Computed values

triclinic RhLa6Ge2S14 (space group P1)
functional: r²SCAN
net magnetization: 0.04 μB per atom

cubic Bi2FeLa6 (space group Fm-3m)
functional: r2SCAN+rVV10
net magnetization: 0.00 μB per atom

La8As3NS3 (space group R-3m)
functional: r2SCAN+rVV10
net magnetization: 0.09 μB per atom

tetragonal RhNi2Mn (space group I-4m2)
functional: r²SCAN
net magnetization: 0.00 μB per atom

monoclinic VNp2K3Se6 (space group C2/m)
functional: r2SCAN+rVV10
net magnetization: 0.17 μB per atom

orthorhombic Ir2RuFe (space group Pmmm)
functional: r²SCAN
net magnetization: 0.00 μB per atom

rhombohedral Al2IrBa2 (space group R-3m)
functional: r²SCAN
net magnetization: 0.00 μB per atom

K2SrNiF6 (space group Pmmn)
functional: r2SCAN+U
net magnetization: 0.00 μB per atom